Calculated properties

Mg2Sc2Pd5Pt7 (I-42m)
functional: MACE-MPA-0 (machine-learned potential)
bulk modulus K: 152 GPa

Al4Se3STe2 (Cm)
functional: PBEsol
bulk modulus K: 25 GPa

Mo2Nb3Ta3W4 (I4/mmm, #139)
functional: MACE-MPA-0 (machine-learned potential)
bulk modulus K: 277 GPa

GeScSe (P4/nmm, #129)
functional: PBEsol
bulk modulus K: 86 GPa

Pd6Ge2As (P-62m)
functional: PET-OMat-S (machine-learned potential)
bulk modulus K: 147 GPa

Mo2Si6Ta (C2/m, #12)
functional: MACE-MPA-0 (machine-learned potential)
bulk modulus K: 235 GPa

Se3YZr (P2_1/m, #11)
functional: PBEsol
bulk modulus K: 75 GPa

Sc3Sn2Zr3 (Fmmm, #69)
functional: r2SCAN
bulk modulus K: 86 GPa

CdMgS6Zn4 (Cm, #8)
functional: PBEsol
bulk modulus K: 72 GPa

Co7Ni2 (P-31m)
functional: EAM (force field)
bulk modulus K: 208 GPa

HfZn3AlGa2 (C2/m)
functional: HSEsol
bulk modulus K: 90 GPa

Ba3Ag7In2 (R-3m)
functional: PET-OMat-S (machine-learned potential)
bulk modulus K: 33 GPa